Task: estimate the ωB97M-V/C-PCM//B3LYP-D4 result for SiF(NH2)3 + H3PO4 → NH3 + SiF(NH2)2(OP(O)(OH)2) in aqueous solution (un-ionized molecules at 1 M in pure water, without explicit solvation) (remark: checked against only a few measurements).
Answer: free-energy change ΔG from reactants to products at 25 °C -42.9 kJ/mol

Task: estimate the DFT-PBEsol result for iridium (Ir) (space group Fm-3m) (pulled along [100] under a steady isostatic pressure of 4 GPa, otherwise free to deform, stress and strain zeroed after pressurization) (remark: past the first instability in r2SCAN).
Answer: Cauchy stress at 12.5% tensile strain 46.8 GPa, Cauchy stress at 15% tensile strain 50.5 GPa, Cauchy stress at 17.5% tensile strain 53.2 GPa, Cauchy stress at 20% tensile strain 54.8 GPa, Cauchy stress at 22.5% tensile strain 55.5 GPa and Cauchy stress at 25% tensile strain 55.9 GPa

Q: What does TASK on r2SCAN geometries give for R3m InGaZnO4 with 25% of the In atoms replaced by Hf (3.1×10²¹ cm⁻³) (layered Ga/Zn ordering, periodically repeated neutral impurities, r2SCAN lattice of the pure host crystal, spin-orbit coupling not included) (remark: not checked against measurements)?
A: The center of gravity of the hafnium d level in the conduction band referenced to the valence band maximum is 6.07 eV, the lower edge of the resonant Hf d level in the CB with respect to the VBM is 4.99 eV, the upper edge of the Hf d level in the conduction band relative to the VBM is 7.48 eV, the filling factor of the Hf d level inside the conduction band (CB) is 0.0 % and the fraction of the conduction-band Hf d level localized on Hf is 50 %.

Task: estimate the DFT-HSE06 result for a vanadium-on-silicon substitution in α-quartz silicon dioxide (total magnetization (μB): 1 for q = 0, 2 for q = -1) (remark: such barriers missed their lab check, and real ones can be far lower).
Answer: classical thermal barrier for electron capture from the 1D configuration-coordinate model, starting charge state 0 0.51 eV and Marcus activation energy for electron capture by the defect in charge state 0 0.49 eV

Q: What does rev-vdW-DF2 give for the reaction COH* → OH* + C* on Si/Ti-terminated C54-TiSi2(131) (axes a < b < c) (remark: not checked against measurements; the surface itself rearranges)?
A: The reaction energy for separately adsorbed reactants and products is -1.28 eV.

Q: What does PBE0-D3(BJ)//ωB97X-D3(BJ) give for the gas-phase dissociation ZnEt2(OMe2) → ZnEt2 + Me2O (remark: not checked against measurements)?
A: The bond dissociation energy at 0 K is 0.25 eV.

Task: estimate the DFT-HSE06 result for a Zr_Y center in yttrium aluminum nitride (YAl3N4) (space group Cm) (ordered structure, atoms exchanged with the bulk elements) (remark: a lower state may be missing; a hybrid suits this metal reservoir poorly; not checked against measurements).
Answer: defect formation energy at mid-gap -1.30 eV, thermodynamically stable charge state at E_F = E_VBM + E_g/2 1 e and formation energy at the VBM for charge state +1 -3.17 eV

Task: estimate the PBE0-D3(BJ)//ωB97X-D3(BJ) result for dissociative electron ionisation of an isolated TiCl3(NH2) molecule into TiCl3⁺, neutral NH2 and 2 outgoing electrons (remark: not checked against measurements).
Answer: thermochemical threshold E_th(0 K) 12.26 eV

Task: estimate the r2SCAN with HSE06 band edges result for a Cu_Ga center in CuAu-ordered AlGaAs2 (atomically ordered alloy) (remark: such peaks were too low in GaN; this method missed its lab check on levels).
Answer: PL peak position for radiative electron capture by the -1 charge state 0.84 eV

Q: What does B2GP-PLYP-D3(BJ)//ωB97X-D3(BJ) give for the gas-phase dissociative ionization e⁻ + AlMe2(OSiMe3) → AlMe2⁺ + OSiMe3 + 2 e⁻ (remark: not checked against measurements)?
A: The thermochemical threshold E_th(0 K) is 12.04 eV.

Q: What does rev-vdW-DF2 give for the reaction CO* → C* + O* on Mo/Si-terminated tetragonal MoSi2(110) (remark: not checked against measurements)?
A: The reaction energy for separately adsorbed reactants and products is -0.33 eV.

Task: estimate the r2SCAN+rVV10 result for orthorhombic Pca2₁ Hf0.5Zr0.5O2 (Hf16Zr16O64 SQS (one configuration), (001) film, in-plane strain 0% biaxial, single domain, long axis labelled 1, polarization axis labelled 3 with its sense taken from the fluorite parent) (remark: not checked against measurements).
Answer: piezoelectric stress coefficient e33 -1.52 C/m², piezoelectric stress coefficient e31 -1.60 C/m², piezoelectric stress coefficient e32 -1.65 C/m², piezoelectric stress coefficient e15 -0.24 C/m² and piezoelectric stress coefficient e24 0.68 C/m²

Q: What does scalar-relativistic ωB97M-V give for a single gas-phase pair of neutral Ar and Mo atoms (lowest electronic state found, classical scattering, repulsive part of the potential, vs. center-of-mass energy) (remark: not checked against measurements)?
A: The cross section for momentum transfer at an energy of 100 eV is 4.10 Å², the cross section for momentum transfer at an energy of 300 eV is 2.46 Å², the cross section for momentum transfer at an energy of 1000 eV is 1.26 Å² and the cross section for momentum transfer at an energy of 3000 eV is 0.606 Å².

Task: estimate the PBEsol ΔSCF on r2SCAN geometries result for a Ti atom (bonded to 5 N at 2.05 to 2.16 Å; 2.1 Å from the defect's centre; in the electrode's outer plane) at an O vacancy (2.0 Å into the monoclinic HfO2(010) from the electrode's outer plane) in a stack of monoclinic HfO2(010) between TiN(001) electrodes (remark: atoms' shifts narrowly missed their lab check; one small model of the interface; the stack has a lower, rebuilt form).
Answer: Ti 2p core-level shift relative to the same atom in the defect-free structure -0.34 eV, initial-state contribution to the Ti 2p core-level shift relative to the same atom without the defect -0.43 eV and final-state term of ΔE_B(Ti 2p) relative to the same atom in the defect-free model 0.09 eV

Q: What does transition-state theory on r2SCAN+rVV10 give for MoO2Cl2 adsorbed on a full inhibitor layer of ethanol (bound by EtOH + OH* → C2H5O* + H2O; 5.9 per nm²) on amorphous HfO2 with 6.7 OH per nm² (1.19 nm² cell) (remark: not checked against measurements; one patch of a glass that a learned potential made; with estimated vibrations)?
A: The log10 k_des (k_des in s⁻¹) for desorption of the intact molecule at 250 °C is 12.6.

Task: estimate the r2SCAN+rVV10 result for a surface Ta atom (bonded to 5 N, and to O of the adsorbate; level with the adsorbate-free surface's top heavy atom; one of 2 alike) beside reacted O2 (split into 2 × O (on Ta)) on clean, distorted cubic TaN(100) surface (coverage 0.65 × 10¹⁴ cm⁻²) (remark: the thin slab distorts; the surface is metastable, as it has a lower form; other products may be lower).
Answer: Ta-N bond length (min) 2.21 angstrom, longest Ta–N bond 2.71 angstrom and surface–adsorbate Ta–O bond length 1.72 angstrom

Q: What does transition-state theory on HSE06-D3(BJ)//r2SCAN+rVV10 give for the reaction SiH2I2 → SiH2I* + I* (opening one of the surface's Si-Si bonds) on H-passivated Si(100)-2×1 with each dimer atom bonded to one H (1.18 nm² surface unit cell, gas-phase pressure of 10 Pa) (remark: r2SCAN+rVV10 missed its lab check on sticking probabilities; with estimated vibrations)?
A: The lg(k/s⁻¹) for the reaction starting from the adsorbed state, 250 °C is -4.3.

Task: estimate the r2SCAN+rVV10 result for an antiparallel bilayer of GaSe-type AlS on H-MoTe2 sliding from AbA BaaB to AbA CbbC stacking (stacking written from the bottom layer up, anion sites capitalized, lattice mismatch fully accommodated by strain) (remark: not checked against measurements).
Answer: lattice constant a 3.547 angstrom, biaxial strain of the H-MoTe2 layer 0.3 %, biaxial strain of the GaSe-type AlS layer -0.28 %, change in electrostatic potential difference across the slab (vacuum above minus vacuum below) 40.3 mV, 2D ferroelectric polarization (half the magnitude of the out-of-plane dipole change per area on switching) 0.179 pC/m and interlayer binding energy (in AbA BaaB stacking) 17.29 meV/Å²

Task: estimate the HSE06 on r2SCAN geometries result for an O atom (bonded to 3 In and 1 Ga at 1.97 to 2.20 Å) in low-density amorphous InGaZnO4 (5.24 g/cm³) (melt-quench model no. 1, without defects) (remark: such values missed their lab check; a learned potential made the glass).
Answer: ¹⁷O C_Q -3.20 MHz

Task: estimate the r2SCAN+rVV10 result for polar orthorhombic (Pca21) HfO2 with Be on 9.38% of the cation sites and compensating vacancies on 4.69% of the O sites (stress-free, one quasi-random Hf29Be3O61 cell) (remark: the polar phase is strongly distorted; a more distorted form of the stress-free polar phase is lower).
Answer: Be effective coordination number 3.6, average bond length of Be 1.644 angstrom, Hf effective coordination number 6.4, average bond length of Hf 2.116 angstrom, O effective coordination number 3.0 and average bond length of O 2.050 angstrom

Q: What does r2SCAN+rVV10 give for the reaction Si-CH3 + H2 → Si-H + CH4 of one molecule with one Si-CH3 bond in low-k organosilicate glass (SiCOH) with a 2:3 CH3:Si ratio (Si27C18O45H54 supercell) (at one 1.84 Å bond picked for a low product, with the attacked Si bonded to 3 O and 1 C, and the leaving C to 3 H and 1 Si at angles of 107°, 112° and 113° to the bond, with the molecule beside it, before it reacts) (remark: the glass is a bond-switching model)?
A: The separation between the Si under attack and the departing C is 1.84 angstrom, the Si–H distance (attacked atom to the molecule's attacking atom) is 3.39 angstrom, the d(H_attacking–H_transferred) is 0.74 angstrom and the distance between the leaving C and the transferred H is 3.35 angstrom.

Task: estimate the transition-state theory on r2SCAN+rVV10 result for the reaction S-S + HF → S-F + H-S of one molecule with one S-S bond in vitreous GeS2 (at one 2.05 Å bond picked for a low transition state and as typical, with the attacked S bonded to 1 S and 1 Ge, and the leaving S to 1 S and 1 Ge at an angle of 100° to the bond) (remark: not checked against measurements; a learned potential made the glass; other bonds change too; the highest of 2 saddles; a higher saddle may lie on the way; no tunnelling or back reaction).
Answer: base-10 logarithm of the ZPE-inclusive rate prefactor in s⁻¹ at 25 °C 13.1, intrinsic rate constant at 400 °C with the molecule in place at the bond (log10 of the value in s⁻¹) -5.6, log₁₀ of the pseudo-first-order rate constant per bond in s⁻¹, in equilibrium with gas at 1 bar and 400 °C -9.1, base-10 logarithm of the ZPE-inclusive rate prefactor in s⁻¹ at 400 °C 12.5, intrinsic rate constant at 900 °C with the molecule in place at the bond (log10 of the value in s⁻¹) 1.9 and log₁₀ of the pseudo-first-order rate constant per bond in s⁻¹, in equilibrium with gas at 1 bar and 900 °C -2.6

Q: What does TASK on r2SCAN geometries give for Ge (Fd-3m) with Sn on 0.463% of the Ge sites (2.0×10²⁰ cm⁻³) (periodic array of neutral dopants, at the undoped r2SCAN lattice, no spin-orbit coupling, conduction band edge taken at L) (remark: not checked against measurements)?
A: The root-mean-square matrix element for electron scattering by dopants, multiplied by the cell volume, at wavevector transfer 1.11 Å⁻¹ and 0.03 eV from the band edge is 34 eV Å³.

Task: estimate the r2SCAN+rVV10 result for a free-standing (-101) slab of monoclinic (P21/c) Hf0.5Zr0.5O2 with 8 cation layers (Hf and Zr on alternating planes, each surface covered with 1 NH3 per 35 Å² cell) (remark: not checked against measurements).
Answer: surface stress f along the 5.21 Å cell axis (f > 0 for tension) -1.56 N/m, tension-positive surface stress at right angles to the cell's 5.21 Å side 4.63 N/m and shear surface stress abs(f_12) (axis 1 along the 5.21 Å lattice vector) 0.01 N/m

Task: estimate the PBEsol ΔSCF on r2SCAN+rVV10 geometries result for an F atom (bonded to In of the surface) of reacted XeF2 (split into Xe (with no bond to the surface), F (on P) and F (on In)) on bare InP(110) (coverage 0.68 per nm²) (remark: not checked against measurements; other products may be lower).
Answer: F 1s binding energy shift relative to F bonded to Xe in gas-phase XeF2 -3.94 eV

Q: What does r2SCAN+rVV10 give for a substrate-free ZrO2 film 4 cation layers thick, cut parallel to the (112) plane of the tetragonal P42/nmc crystal (orientation given in the axes of a 3.6 × 3.6 × 5.2 Å cell, both faces clean) (remark: not checked against measurements; the film left that phase as it relaxed, and what it became depends on the search; the k-mesh can miss a band edge)?
A: The average ionization potential of the two surfaces is 5.74 eV, the χ (mean of both faces) is 1.98 eV and the calculated band gap (counting any surface states) is 3.75 eV.

Task: estimate the LAK on r2SCAN geometries result for an O atom (bonded to 4 In; 3.43 Å from the defect) at interstitial H (charge -1; as H on metal; nearest metals In at 1.9 Å, In at 2.1 Å, In at 2.9 Å, In at 3.2 Å and In at 3.7 Å) in amorphous 3:1:1 indium-gallium-zinc oxide (remark: such values missed their lab check; a learned potential made the glass; usually not the lowest form at this charge; includes a lasting rearrangement of the glass).
Answer: ¹⁷O C_Q -2.81 MHz

Task: estimate the r2SCAN-D4/SMD//B3LYP-D4 with no outer waters result for the formation of [Ce(C2O4)(H2O)6]⁺ from [Ce(H2O)8]³⁺ and C2O4²⁻ in aqueous solution with release of 2 H2O (ligand, in any protonation state: oxalate) (remark: the same calculation in ωB97M-V/SMD missed its lab check; the method's mean absolute error on like measurements is 8.8 log units; Ce's f orbital was held fixed, which can move it by several kJ/mol).
Answer: log stability constant (log₁₀ K) at 25 °C 14.5

Task: estimate the DFT-r2SCAN result for a Si vacancy with added H near the interface of SiO2 on the polar faces of 4H-SiC (at a depth of 3.2 Å in 4H-SiC, measured from interface 1 between its Si face (0001) and SiO2) (remark: one site in one model; this method missed its lab check).
Answer: relaxed C-H bond length, charge -1 1.097 angstrom, harmonic-approximation C-H stretch wavenumber ν̃ at q = -1 2994 cm-1, C-H stretch wavenumber with anharmonic correction, charge -1 2851 cm-1, harmonic C-D bond-stretching wavenumber, charge state q = -1 2198 cm-1 and anharmonically corrected C-D stretch wavenumber for charge state -1 2121 cm-1

Task: estimate the DFT-r2SCAN result for an In atom (bonded to 6 O; 3.71 Å from the defect) at interstitial H (charge -1; as H on metal; nearest metals In at 1.8 Å, In at 2.0 Å, Ga at 3.2 Å, In at 3.3 Å and Zn at 3.5 Å) in amorphous 10:1:1 indium-gallium-zinc oxide (remark: not checked against measurements; a learned potential made the glass; usually not the lowest form at this charge; without the cell's charged background, about 0.2 eV higher per unit of positive charge; with the core hole its sign may differ).
Answer: initial-state chemical shift of the In 1s binding energy from its mean in the defect-free film -0.64 eV and In 1s binding energy shift without final-state effects, relative to the same atom in the absence of the defect -0.41 eV

Q: What does transition-state theory on r2SCAN+rVV10 give for the reaction Si2H6(g) → SiH3* + SiH3* (dissociative adsorption; SiH3 goes to the Si atom and SiH3 to the Sn atom) at the two atoms of one dimer (bare Si and bare Sn) on otherwise H-covered Si(001) with a (2×1) reconstruction (2.36 nm² simulation cell) (remark: this method missed its lab check on barriers; one fragment hasn't reached its own site)?
A: The log10 of the rate coefficient in s⁻¹ for crossing the barrier out of the adsorbed state at 800 °C is 9.9 and the log10 of the rate coefficient in s⁻¹ for crossing the barrier out of the adsorbed state at 1000 °C is 10.3.

Q: What does LAK on r2SCAN geometries give for an O atom (bonded to 2 In and 1 Ga at 1.88 to 2.22 Å) in amorphous In-Ga-Zn oxide (In:Ga:Zn = 4:2:3) (defect-free, quenched sample 3) (remark: such values missed their lab check; a learned potential made the glass)?
A: The ¹⁷O C_Q is 2.69 MHz.